Calculated properties

crystal & symmetry & case & functional & remark & calculated minimum direct energy gap [eV] \\
\hline
HfZrTi2O8 & P-4m2 & -1.6% biaxial strain in the (110) plane & AM05 & - & 2.357 \\
tetragonal HfSnO₄ & No. 115 & - & B3LYP & - & 3.657 \\
monoclinic GaAl₅P₆ & No. 6 & - & PBE0@PBE & - & 2.914 \\
orthorhombic SiSe₂ (silicon diselenide) & No. 72 & +1.5% biaxial strain in (100), no Poisson relaxation & PBE+D3(BJ) & - & 1.843 \\
trigonal SnSSe & No. 156 & +1.2% (0001) biaxial strain & PBE0@PBE & - & 2.115 \\
rhombohedral Si₅P₆O₂₅ & No. 148 & +3.6% (0001) biaxial strain & DFT (PBEsol) & - & 5.074 \\
tetragonal BaCaW₂O₈ & No. 82 & -0.5% (001) biaxial strain & HSE06@PBE & - & 6.139 \\
monoclinic HfSSe & No. 10 & -3% (100) biaxial strain & rev-vdW-DF2 & doubtful: the gap is so narrow that the bands may be crossed or inverted & 0.261 \\
trigonal MgCdZn₂Te₄ & No. 156 & - & HSE06@PBE & - & 1.589 \\
hexagonal KZnP & No. 194 & +1% (0001) biaxial strain & r2SCAN meta-GGA & - & 1.379 \\
monoclinic YSc₂N₃ & No. 12 & - & PBE0 & - & 2.400 \\
GaAlAs2 & P3m1 & - & GW (G₀W₀@PBE) & - & 1.079 \\